Calculations on OH adsorbed on Mo(110) precovered with 2.9 (CH3)3CN per nm² (1.75 nm² cell) with rev-vdW-DF2 yield a shortest bond from adsorbate O to surface Mo of 2.14 Å and a O-H bond length within the adsorbate of 0.97 Å.